DFT results

ClF3 adsorbed on the amorphous SiO2 surface carrying 4.1 OH per square nanometre, undissociated, 0.69 molecules/nm²; r2SCAN+rVV10 (remark: one small patch, and a learned potential made the glass; the surface is metastable, as it has a lower form); deformation energy of the substrate: 0.07 eV; adsorbate deformation energy: 0.06 eV; interaction energy between the deformed adsorbate and the deformed surface: -0.89 eV; nonlocal correlation contribution to the adsorption energy (dispersion): -0.25 eV; change in zero-point vibrational energy on adsorption: 0.02 eV; highest harmonic wavenumber of the adsorbate: 721 cm-1
MgCp2 adsorbed on bare Si(100), with buckled dimers (p(2×2)), undissociated, 0.85 molecules/nm²; r2SCAN+rVV10 (remark: partly dissociated, with a bond stretched by over 18%); deformation energy of the substrate: 0.87 eV; adsorbate deformation energy: 3.45 eV; interaction energy between the deformed adsorbate and the deformed surface: -6.43 eV; nonlocal correlation contribution to the adsorption energy (dispersion): -0.57 eV
O3 adsorbed at the a-Al2O3 surface with an F density of 7.2 per nm², undissociated, 0.90 molecules/nm²; r2SCAN+rVV10 (remark: the gap nearly closes, so it's sensitive to the cell and method; one small patch, and a learned potential made the glass; the surface is metastable, as it has a lower form); deformation energy of the substrate: 0.16 eV; adsorbate deformation energy: 0.03 eV; interaction energy between the deformed adsorbate and the deformed surface: -0.98 eV; nonlocal correlation contribution to the adsorption energy (dispersion): -0.16 eV; change in zero-point vibrational energy on adsorption: 0.06 eV; highest harmonic wavenumber of the adsorbate: 1258 cm-1